Computed values

crystal; symmetry; case; functional; remark; result
AlN; -; complex of substitutional S on the N site and substitutional Y on the Al site; PBE0; at or just beyond a band edge in HSE06; "transition level above valence band (0/-1) 5.99 eV; transition level below conduction band (0/-1) 0.33 eV"
Mg3TeO6; R-3, no. 148; substitutional C on the O site, 18f site at (0.03, 0.2, 0.4); DFT-HSE06; further charges may be stable; "transition level above valence band (0/-1) 3.89 eV; transition level below conduction band (0/-1) 1.21 eV; transition level above valence band (-1/-2) 5.06 eV; transition level below conduction band (-1/-2) 0.04 eV"